Calculated properties

## RbZnBr3(10-10) slab (P6_3/mmc), 12.7 Å thick
PBEsol results
EA: 2.45 eV

## TiNb2CN2 (Imm2), Hf_{Nb} (site 1 of 2), x_Hf = 10%
PBEsol results
DOS within ~0.4 eV of E_F: 0.361 states/eV per atom

## BaCr2As2(101) slab (I4/mmm), 11.4 Å thick
PBEsol results
remark: not the ground state
DOS within ~0.2 eV of E_F: 0.840 states/eV per atom
spin polarization near the Fermi level: 11.50 %
maximum local spin moment: 2.800 μB

## GaAl4P2Sb3(11-20) slab (R3m), 6.2 Å thick
PBEsol results
⟨d_NN⟩: 2.500 Å
film thickness t from the outermost nuclear positions: 4.991 Å
shortest interatomic distance: 2.321 Å

## TiSn2S3Se3 (P3m1), Sb substituting for Sn (site 2 of 2), 1 in 8
PBE+D3(BJ) results
remark: doubtful: the moment doesn't fit the electron count, so bands are partly filled on this k-mesh
calculated HOMO-LUMO energy gap ΔE_HL: 0.000 eV

## Ti5SiN8 (I-4), neutral V_{Ti} (site 1 of 2), supercell of 28 atoms
r2SCAN results
average displacement of first-nearest-neighbor atoms away from the defect site: 0.100 Å
greatest distance moved by any host atom: 0.148 Å

## E-phase TiNiSi(100) slab, 9.1 Å thick
PBEsol results
⟨d_NN⟩: 2.356 Å
film thickness t from the outermost nuclear positions: 8.790 Å
shortest interatomic distance: 2.216 Å

## HfZrSi2O8 (I-4m2), N substituting for O (site 1 of 2), 4.17% N
PBEsol results
net spin magnetization integrated over the cell: 1 μB
maximum local spin moment: 0.271 μB

## In2O3(100) slab (C2/m), 11.6 Å thick
SevenNet-0 (machine-learned potential) results
specific surface energy: 0.66 J/m²

## W3Zr2Si4 (C2/m)
PBE results
calculated bandgap: 0.00 eV

## TiSi, film, in (100) orientation,, t ≈ 10 Å, outermost Si atoms replaced with Al
LDA results
work function φ: 3.58 eV

## Cu2InGaO4 (P-3m1)
MACE-MPA-0 (machine-learned potential) results
wavenumber of the lowest-lying optical phonon at the Brillouin zone centre (negative if imaginary): 44.69 1/cm

## HfNbCrN3 (P3m1), (11-20) surface, 6.3 Å film
PBE results
remark: doubtful
DOS within ~0.2 eV of E_F: 0.724 states/eV per atom

## Ac (Fm-3m), (110) surface, 5.9 Å film
PBEsol results
work function φ: 2.80 eV

## LaB6 (Pm-3m), (111) surface, 11.9 Å film
PBEsol results
DOS within ~0.2 eV of E_F: 0.123 states/eV per atom

## Cs2AgInCl6 double perovskite (Fm-3m)
vdW-DF results
remark: doubtful: the result may have an error that comes from the set-up or the analysis
calculated largest eigenvalue gap in the neighborhood of the Fermi level: 1.107 eV

## HfSn4S10 (C2/m), 2D sheet, number of layers: 1
PBE+D3(BJ) results
remark: doubtful: the k-mesh, or the interpolation on it, may be too coarse
EA: 5.56 eV

## HfZrCN(100) slab (Pmn2_1), 4.8 Å thick
PBE results
specific surface energy: 2.70 J/m²

## LaGa2 (Cmmm), neutral O interstitial, under -2.4% of biaxial strain in the (11-20) plane, 24-atom cell
PBEsol results
greatest distance moved by any host atom: 0.394 Å

## ScInAlGaN4 (Pm)
RPBE results
remark: doubtful: it includes the strain energy of another functional's geometry
formation energy: -0.67 eV/atom

## In2BAs3 (P3m1), (11-20) surface, 4.1 Å film
PBEsol results
remark: doubtful: it includes the strain energy of another functional's geometry
specific surface energy: 0.24 J/m²

## GaAlAs2 (P1), neutral V_{Ga} (site 1 of 2), supercell of 32 atoms
PBEsol results
calculated largest eigenvalue gap in the neighborhood of the Fermi level: 0.971 eV
calculated HOMO-LUMO energy gap ΔE_HL: 0.000 eV

## B20 CrSi(001) slab, 11.4 Å thick
r2SCAN results
remark: doubtful: it includes the strain energy of another functional's geometry
specific surface energy: 2.28 J/m²

## diamond cubic Si (Fd-3m), (001) surface, 8.2 Å film, hydrogen-capped
AM05 results
surface energy referenced to the bulk and molecular H2: 0.460 J/m²

## TaSbO5 (Amm2), neutral V_{O} (next to 2 Sb), 28-atom supercell, referenced to the pure elements
MACE-MPA-0+D3(BJ) (machine-learned potential) results
ΔE_f: 2.41 eV

## SbP (Aem2), 2D sheet, N = 2 layers
LDA results
remark: doubtful
work function φ: 4.25 eV

## LaSi2TaO8(100) slab (I-4m2), 6.9 Å thick
PBE results
⟨d_NN⟩: 1.741 Å
film thickness t from the outermost nuclear positions: 6.052 Å
shortest interatomic distance: 1.588 Å

## CdZnTe2 (R3m), Ag substituting for Zn, 1 in 7
LDA results
remark: doubtful: it includes the strain energy of another functional's geometry
energy of substitution: 1.08 eV

## SrZrAg2Ga2 (Imm2), (100) surface, 8.6 Å film
LDA results
DOS within ~0.2 eV of E_F: 0.775 states/eV per atom

## CaEu (P-6m2)
PBE results
incompressibility: 15 GPa

## HfZrBr8 (P2)
PET-OMAD-S+D3(BJ) (machine-learned potential) results
Voigt–Reuss–Hill shear modulus: 8.83 GPa
Young's modulus (Voigt–Reuss–Hill average): 22.16 GPa
maximum zone-centre phonon frequency ω_max of the modelled cell: 282.6 1/cm
ΔE_mix vs. P2/c ZrBr4 and P2/c HfBr4: -0.287 meV atom⁻¹
VRH Poisson's ratio: 0.254

## rocksalt BaO(110) slab (Fm-3m), 5.9 Å thick
rigid-ion Morse (force field) results
specific surface energy: 1.00 J/m²